Within r2SCAN, K3BiTa2O9 (P-3m1) is found to have a hole mass (in the ab plane) of 2.0 m_e and a hole mass (along c) of 2.0 m_e.

Within r2SCAN, lithium rhenium oxide (Li<sub>8</sub>ReO<sub>6</sub>) (No. 148) is found to have a hole mass (in the ab plane) of 11 m_e and a hole mass (along c) of 4.1 m_e.

Within r2SCAN+rVV10, thallium uranium selenide (Tl<sub>2</sub>U<sub>2</sub>Se<sub>5</sub>) (No. 64) is found to have a hole mass (along c) of 3.2 m_e, a hole mass (along a) of 3.7 m_e and a hole mass (along b) of 4.0 m_e.

Within r2SCAN+rVV10, the potassium terbium thulium selenide K₃Tb₂TmSe₆ (C2/m, no. 12) is found to have a hole mass (along a) of 0.49 m_e, a hole mass (along b) of 0.50 m_e and a hole mass (normal to the ab plane) of 3.0 m_e.

Cs2PbV2O7 (R-3m) was studied in r2SCAN, where its hole mass (in the ab plane) equals 8.4 m_e.

C<sub>26</sub>H<sub>22</sub>Bi<sub>2</sub>Br<sub>6</sub>S<sub>4</sub> (No. 2) was studied in r2SCAN+rVV10, where its hole mass (at 18° from [111]) equals 3.0 m_e and its hole mass (at 28° from [10−1]) equals 13 m_e.

lanthanum gold aluminum telluride (La<sub>2</sub>AuAlTe<sub>5</sub>) (No. 36) was studied in r2SCAN+rVV10, where its hole mass (along b) equals 0.30 m_e, its hole mass (along c) equals 0.93 m_e and its hole mass (along a) equals 1.3 m_e.

Within r2SCAN, Sc<sub>2</sub>(SeO<sub>3</sub>)<sub>3</sub> (No. 176) is found to have a hole mass (in the ab plane) of 5.2 m_e and a hole mass (along c) of 20 m_e.

Within r2SCAN+rVV10, PtH14C10O4 (P-1) is found to have a hole mass (at 4° from a) of 0.94 m_e and a hole mass (at 4° from the normal to the ac plane) of 9.9 m_e.

Sr2MnBr6 (P21/c) was studied in r2SCAN+U+rVV10, where its hole mass (at 7° from the normal to the ab plane) equals 3.3 m_e and its hole mass (at 7° from a) equals 25 m_e.

Within r2SCAN+rVV10, francium thallium chloride (FrTl<sub>5</sub>Cl<sub>6</sub>) (No. 12) is found to have a hole mass (along [101]) of 0.62 m_e, a hole mass (along b) of 1.5 m_e and a hole mass (along [10−1]) of 1.8 m_e.

CaAgAsO<sub>4</sub> (No. 82) was studied in r2SCAN, where its hole mass (in the ab plane) equals 6.7 m_e and its hole mass (along c) equals 5.9 m_e.